Ba$_3$Mg$_8$Zn$_3$ (Immm, orthorhombic); r2SCAN; NN Mg–Zn separation: 2.79 Å; NN Ba–Zn separation: 3.53 Å; NN Ba–Mg separation: 3.59 Å
In$_2$MnRh$_3$ (P-3m1, trigonal); r2SCAN; NN Rh–In separation: 2.69 Å; NN Mn–Rh separation: 2.73 Å